Simulation summary

Q: What does DFT-PBE give for orthorhombic Lu3Ni2Si3 (Cmcm, No. 63)?
A: The formation energy is -0.85 eV per atom.

Q: What does AM05 give for tetragonal Pt8In2Se (P4/mmm, No. 123) (remark: doubtful: it includes the strain energy of another functional's geometry)?
A: The formation energy is -0.25 eV per atom.

Q: What does DFT-r2SCAN give for orthorhombic Ba2OBr2 (Cmmm, No. 65) (remark: doubtful: it includes the strain energy of another functional's geometry)?
A: The formation energy is -2.60 eV per atom.

When CdS (α, wurtzite, P63mc) is measured, the formation enthalpy is -34.5 kcal/mol (298 K).
Q: What does PBE+D3(BJ) give for hexagonal cadmium monosulfide (CdS) (P-6m2, No. 187)?
A: The formation energy is -0.41 eV per atom.